| formula | symmetry | functional | remark | decomposition energy ΔE$_{d}$ (compound minus competing phases) [meV atom⁻¹] |
|---|---|---|---|---|
| SrCuBi | P63/mmc | r2SCAN | with spin-orbit coupling | 52 |